The (100) face of zirconium titanium nitride ZrTiN (Pmmn) (9.5 Å thick layer) was studied in optB86b-vdW, where its work function equals 3.16 eV. Within r2SCAN+D3(BJ), the neutral point defect V_Li in argyrodite Li6PO5Cl (52-atom supercell, referenced to the pure elements) is found to have a formation energy of 4.88 eV. The neutral point defect Hg_Zn (next to 2 S and 2 Se) in Hg1 S1 Se3 Zn3 (P1) (32-atom supercell, referenced to the pure elements) was studied in r2SCAN+SOC (remark: doubtful: it includes the strain energy of another functional's geometry), where its formation energy equals 1.27 eV. Within TM, the neutral point defect Al_Sb (next to 4 Al) in Al4 Ga2 P3 Sb3 (Pm) (48-atom supercell, referenced to the pure elements) (remark: doubtful: it includes the strain energy of another functional's geometry) is found to have a formation energy of 2.16 eV. Within r2SCAN+D3(BJ), MoSTe (P-6m2) is found to have a computed gap between filled and empty levels of 0.000 eV. kesterite BeCu2SnSe4 was studied in WC (remark: doubtful), where its computed widest gap near the Fermi level equals 0.239 eV. Within PBEsol, rock-salt zirconium carbide (Fm-3m) is found to have a density of states within about 0.4 eV of the Fermi level of 0.165 states/eV per atom. The point defect H_O in infinite-layer SrCuO2 (P4/mmm) (1 of 16 replaced) was studied in HSE12s, where its density of states within about 0.4 eV of the Fermi level equals 0.139 states/eV per atom. Within HSE06, the point defect Ag_Si in scheelite-type zirconium silicate (1 of 4 replaced) is found to have a computed widest gap near the Fermi level of 3.420 eV, a computed gap between filled and empty levels of 1.506 eV, a net spin moment of the cell of 1 μB and a largest spin moment on one atom of 0.263 μB. Experimentally, undoped ZrSiO4 (amorphous) has a band gap of 6.0 eV. Within r2SCAN, Hf2TaFe intermetallic (Fmmm) is found to have a volume of 17.9 Å³ per atom. Within PBEsol, a neutral B interstitial in Hf5Ta2C7 (P-1) (28-atom cell, from the pure elements) (remark: doubtful: it relaxed to a cell whose proportions differ from the given one's by over 8%) is found to have a formation energy of 3.38 eV. The (010) face of barium palladium chloride BaPdCl4 (Pbcn) (12.4 Å thick layer) was studied in HISS, where its computed smallest direct gap equals 4.029 eV. Within PBEsol, wolframite indium tantalate (P2/c) is found to have a highest zone-centre vibration of the computed cell of 803.9 cm⁻¹. Within PBEsol, the point defect Ga_In in Ag2 In1 S1 Se2 (Cc) (1 of 6 replaced) is found to have a substitution energy of -0.21 eV. The neutral point defect V_Sb (site 2 of 3) in calcium rhodium copper antimonide Ca2Rh3CuSb4 (P-4m2) (30-atom supercell, referenced to the pure elements) was studied in rev-vdW-DF2 (remark: doubtful: it includes the strain energy of another functional's geometry), where its formation energy equals 1.09 eV. Within mBEEF, the point defect O_N (site 2 of 3) in C3 N3 Nb5 W1 (P3m1) (1 of 12 replaced) (remark: doubtful: it includes the strain energy of another functional's geometry) is found to have a substitution energy of -0.96 eV. The neutral point defect V_Ga (site 2 of 3) in ordered In0.25Ga0.75As (P3m1) (32-atom supercell, referenced to the pure elements) was studied in PBEsol+D3 (remark: doubtful: it includes the strain energy of another functional's geometry), where its formation energy equals 3.23 eV. Within PET-OMAD-S (machine-learned potential), Cd2 Ge2 P1 Sb3 (C2) is found to have a volume of 28.5 Å³ per atom. Within PET-OMat-S (machine-learned potential), Y3GeTe2 (C2/m) is found to have a lowest optical phonon at the zone centre (negative if imaginary) of 63.18 cm⁻¹. Ru2FeAl (P4/mmm) was studied in r2SCAN+rVV10, where its density of states within about 0.4 eV of the Fermi level equals 0.588 states/eV per atom, its spin polarisation near the Fermi level equals 18.93 % and its largest spin moment on one atom equals 2.992 μB. Within PBE0-1/3, a neutral C vacancy (site 3 of 3) in GaSi3C3N (Pm) (32-atom cell) is found to have a computed gap between filled and empty levels of 2.679 eV. The point defect Mo_Nb in NbAu intermetallic (Cmme) (1 of 16 replaced) was studied in PBEsol, where its substitution energy equals 0.42 eV. Within HSE06, the titanium vanadium tungsten carbide Ti3VWC5 (R3m) is found to have a density of states within about 0.4 eV of the Fermi level of 0.284 states/eV per atom. A sheet of I2 S2 Zr1 (C2/m) (N = 2 layers) was studied in r2SCAN+D3(BJ)-ATM, where its computed band gap equals 1.69 eV.